Simulation summary

According to PBEsol, the (010) facet of In₃ZrHf₂ in Cmmm (13.1-Å-thick slab) has a work function φ of 3.98 eV. According to PBEsol, SrCu3 in P63/mmc has a theoretical band gap of 0.00 eV. At the r2SCAN level, NiSrS₃ in P6₃/mmc shows an enthalpy of formation of -1.03 eV/atom. At the r2SCAN level, a neutral Se vacancy (site 2 of 2) in Zn2SeTe in Pmm2 (24-atom cell) shows a mean radial displacement of the defect's first coordination shell (positive outward) of -0.113 Å and a maximum host-atom displacement of 0.684 Å. At the HSEsol level, the (100) facet of AlPt₈ in I4/mmm (12.4-Å-thick slab) shows a theoretical band gap of 0.00 eV. At the AM05 level, a Cd(Al) center (site 4 of 4) in Al₇GaAs₈ in Amm2 (1 of 21 replaced) (remark: doubtful: it includes the strain energy of another functional's geometry) shows a substitution energy of 1.44 eV. At the PBEsol level, the (100) facet of Co₂SrGeN in Cmcm (5.8-Å-thick slab) shows a DOS near EF (about ±0.2 eV) of 0.786 states/eV per atom. At the MACE-MPA-0 (machine-learned potential) level, CaCoF4 in I41/a (remark: without LO-TO splitting) shows a highest Γ-point phonon frequency of 452 cm^-1. At the r²SCAN+SOC level, VSe5 in Cmcm (remark: doubtful: the k-mesh, or the interpolation on it, may be too coarse) shows a DOS near EF (about ±0.4 eV) of 0.188 states/eV per atom. At the r2SCAN level, a Va(Ge)⁰ center (site 3 of 4) in Ni₃CoGe₄ in Pm (simulation box of 32 atoms) shows a DOS near EF (about ±0.4 eV) of 0.412 states/eV per atom. At the SCAN+rVV10 level, a neutral Al-on-Y antisite in Y3IrPd2Al3 in P31m (27-atom cell, from the pure elements) (remark: doubtful: it includes the strain energy of another functional's geometry) shows a formation energy E_f of 1.14 eV. At the r2SCAN level, a P(S) center (next to 2 Th) in ThCs₂H₂S₄ in P-1 (1 of 16 replaced) shows a length of lattice vector a of 4.186 Å, a lattice parameter b of 7.567 Å, a unit-cell parameter c of 9.259 Å, an average nearest-neighbor distance at the 2-coordinate dopant site of 2.845 Å and a relative variation of the volume per atom of 0.306 %.